First-principles data

crystal; space group; case; theory; remark; result
gaseous LaCp3⁻; -; doublet, anion of: tris(cyclopentadienyl)lanthanum; ωB97X-D3(BJ); -; "distance from the La centre to the nearest ligand C atom 2.839 Å; longest La(center)–C(ligand) distance 2.856 Å; angle at La between the Cp ring centers 120 °"
single Ru adatom at a close-packed step of Cu(100); -; -; transition-state theory on PBEsol with r2SCAN+rVV10's prefactor; "the same calculation in r2SCAN+rVV10 missed its lab check on barriers; the adatom is metastable, as it's lower once it enters or rearranges the surface"; "single-path rate of terrace migration by hopping at 25 °C 0.00071 s⁻¹; single-path rate of terrace migration by hopping at 100 °C 1.0 s⁻¹; single-path rate of terrace migration by hopping at 250 °C 4100 s⁻¹; single-path rate of terrace migration by hopping at 400 °C 410000 s⁻¹"
nitrogen loss from adsorbed CH3N (CH3N* → CH3* + N*) on the Hf/N-terminated HfN(100) slab; -; -; RPBE//rev-vdW-DF2; "not checked against measurements; the program warned about an electronic state"; reaction energy E_rxn, non-interacting separate adsorbates 0.62 eV
MgSiO3 (amorphous); -; reaction Si-O + H2O → Si-OH + H-O of one molecule with one Si-O bond, at one 1.71 Å bond picked for a low product, with the attacked Si bonded to 4 O, and the leaving O to 2 Si and 1 Mg at angles of 112° and 112° to the bond; rev-vdW-DF2 on r2SCAN+rVV10 geometries; "not checked against measurements; a learned potential made the glass; other bonds change too; the search is unsure in glasses with a metal; counted from a lower form of the glass"; energy of the unreacted molecule adjacent to the bond vs. the isolated molecule and guest-free glass -0.20 eV
conversion of surface-bound cyclo[C(CHC)CHCHCHCHCH] to cyclo[C(CC)CHCHCHCHCH] by O adatoms, with OH* as co-product, on Ru(10-15); -; -; harmonic transition-state theory on RPBE//rev-vdW-DF2; -; "log10 of the forward rate constant in s⁻¹ at 200 °C, per site at unit coverages -4.1; log10 of the forward rate constant in s⁻¹ at 300 °C, per site at unit coverages -1.0; log10 of the forward rate constant in s⁻¹ at 400 °C, per site at unit coverages 1.2; log10 of the backward rate constant in site⁻¹ s⁻¹ at 300 °C and unit coverages 2.8"
regular Hf-O bond near the a-HfO2/a-InGaZn4O7 interface; -; 1.7 Å into the amorphous HfO2 from interface 2, total charge 0, reaction: among the atoms of Hf-O + HF, a step that breaks In-F, Zn-F, Hf-O, Hf-O and O-H and forms Zn-O, O-H, Hf-F and Hf-F; r²SCAN; "one path at one site in one model; may include a change elsewhere in the stack; not checked against measurements"; "EIS relative to neutral site + HF(g) -0.59 eV; formation energy of the final state from the neutral site and gas-phase HF 0.37 eV"
cubic cobalt disilicide; Fm-3m, no. 225; substrate-free layer, 1.74 nm thick, parallel to the (111) plane, 17 atomic layers, both faces Si-terminated and cut 1.53 Å above the next Si layer; PBEsol on rescaled r2SCAN geometries; not checked against measurements; "E − E_bulk per atom (0 K, μ of excess atoms set to that of diamond-cubic Si) 0.172 eV atom⁻¹; surface energy per nominal area at 0 K (excess atoms referenced to diamond-cubic Si) 1.92 J/m^2"
a-TiO2 (4.1 OH/nm²); -; "reaction O-H* + HfCl4 → O-HfCl3* + HCl at a full inhibitor layer of butylphosphonic acid (bound by BuPO3H2 + OH* → PC4H10O3* + H2O; 3.4 per nm²), 1.46 nm² cell, gas at 10 Pa"; transition-state theory on ωB97M-V//r2SCAN+rVV10; "not checked against measurements; a surface atom is drawn up, over an unknown barrier; from a constrained structure, not a true saddle; one patch of a glass that a learned potential made; with estimated vibrations"; log10 k_fwd (k_fwd in s⁻¹, adsorbed reactant) at 250 °C -20.3
gas-phase reaction TeMe(SH) → TeMe + SH; -; -; ωB97M(2)//PBE0-D3(BJ); "not checked against measurements; spin-orbit coupling is treated only roughly"; enthalpy of bond dissociation at 298 K 220.9 kJ mol⁻¹
In-Zn-O in the amorphous phase (In:Zn at. ratio 1:3); -; "O atom (bonded to 1 In and 3 Zn; 2.61 Å from the defect) at interstitial H (charge -1; as H on metal; nearest metals Zn at 1.6 Å, Zn at 1.7 Å, Zn at 2.6 Å, Zn at 2.6 Å and Zn at 2.8 Å)"; r²SCAN; "such values missed their lab check; a learned potential made the glass; usually not the lowest form at this charge; includes a lasting rearrangement of the glass; the sign means little, as η is near 1"; "C_Q(¹⁷O) -1.85 MHz; electric field gradient asymmetry parameter 0.99"
diamond cubic silicon; Fd-3m, no. 227; substitutional Zn dopant complexed with a Fe interstitial, charge -1, spin 3/2, about C3v symmetry, nucleus: Si with 4 Si at 2.34 to 2.37 Å, 4.44 Å from the atom with the most spin, mean of 6 alike; PBEsol on HSE06 geometries; the isotropic part lacks core polarization; "²⁹Si isotropic hf coupling (Axx + Ayy + Azz)/3 -2.60 MHz; A_dip(²⁹Si) (A∥ = A_iso + 2A_dip) -0.57 MHz"
β-Si3N4; P63/m; C on Si's site next to interstitial H, charge +1, atom: N with 1 C at 1.37 Å and 2 Si at 1.82 Å, 1.4 Å from the defect; r²SCAN; -; "ground-state Bader charge of N -1.85 e; shift in the QTAIM atomic charge of N from its value in the defect-free crystal 0.46 e"
AbC AcB-stacked antiparallel bilayer PtS2; -; at -4% biaxial strain, sites lettered from the bottom, anions in capitals; HSE06-D3(BJ) on r2SCAN+rVV10 geometries; not checked against measurements; electrostatic potential of the top vacuum region relative to the bottom one 72.4 mV
gas-phase dissociation GeMe(vinyl) → Ge(vinyl) + CH3; -; -; CCSD(T)//ωB97X-D3(BJ); not checked against measurements; ΔE_diss(0 K) 2.78 eV
2L GaSe (parallel, AbbA BccB → AbbA CaaC midpoint); -; sites lettered from the bottom, anions in capitals, doped by two symmetric gates, carriers at 300 K, atoms held fixed; DFT-LDA; not checked against measurements; "electronic free energy relative to AbbA BccB stacking with 3×10¹³ holes per cm² 15.50 meV per unit cell; electronic free energy relative to AbbA BccB stacking with 1×10¹³ holes per cm² 15.01 meV per unit cell; electronic free energy relative to AbbA BccB stacking with 0.3×10¹³ holes per cm² 14.76 meV per unit cell; electronic free energy relative to AbbA BccB stacking with no carriers 14.64 meV per unit cell; electronic free energy relative to AbbA BccB stacking with 0.3×10¹³ electrons per cm² 14.66 meV per unit cell; electronic free energy relative to AbbA BccB stacking with 1×10¹³ electrons per cm² 14.75 meV per unit cell"
wurtzite-structure AlN with 50% of its cation sites occupied by In; -; stress-free, one quasi-random Al24In24N48 cell; r2SCAN+rVV10; -; "mass density ρ 5.548 g/cc; effective polar phonon frequency (⊥ c) 549 1/cm; effective polar phonon frequency along c 514 1/cm"
In-Zn-O in the amorphous phase (In:Zn at. ratio 5:1); -; "In atom (bonded to 6 O; 3.92 Å from the defect) at interstitial H (charge -1; as H on metal; nearest metals In at 1.9 Å, In at 2.3 Å, Zn at 2.6 Å, Zn at 2.9 Å and In at 3.2 Å)"; r²SCAN; "such values missed their lab check, which had only other elements; a learned potential made the glass; usually not the lowest form at this charge"; "¹¹⁵In nuclear quadrupole coupling constant (C_Q) -270 MHz; electric field gradient asymmetry parameter 0.77"
H interstitial in amorphous In-Ga-Zn-O (In:Ga:Zn = 3:1:2); -; 168-atom sample no. 5; r²SCAN; "a learned potential made the glass; not checked against measurements"; "mean ΔE over all O sites (reference: most stable form found), charge +1 0.70 eV; spread (standard deviation) of the site energies over all O sites, charge state +1 0.36 eV"
the gas-phase reaction Sc(OMe)3 + NH3 → Sc(NH2)(OMe)2 + MeOH; -; -; r2SCAN-D4//PBE0-D3(BJ); not checked against measurements; reaction enthalpy ΔHr at T = 298 K 75.8 kJ mol⁻¹
3C-silicon carbide; -; La substitutional on Si; r²SCAN; -; "shortest La–C separation, defect charge 0 2.28 Å; La displacement from the ideal lattice site, charge state 0 0.20 Å; shortest La–C separation, defect charge -1 2.29 Å; La displacement from the ideal lattice site, charge state -1 0.02 Å"
Si_int inside the layer in free-standing MoSi2N4 monolayer; -; -; HSE; "the same atoms are lower as another defect; such sites, shapes and spins missed their lab check"; "total spin magnetization for charge state +2 2 Bohr magnetons; total spin magnetization for charge state +1 3 Bohr magnetons; total spin magnetization for charge state 0 2 Bohr magnetons; total spin magnetization for charge state -1 1 Bohr magnetons"
gaseous Al(tBu)3; -; name: tris(tert-butyl)aluminium; B2GP-PLYP-D3(BJ)//ωB97X-D3(BJ); not checked against measurements; "EA_ad 0.33 eV; VDE of the anion 0.95 eV"
gaseous AlMe2(CH2Ph)⁻; -; doublet, anion of: (benzyl)dimethylaluminium; ωB97X-D3(BJ); -; ZPE correction 5.127 eV
gaseous InMe2(NH2)⁻; -; doublet, anion of: amidodimethylindium; ωB97X-D3(BJ); -; ZPE correction 2.541 eV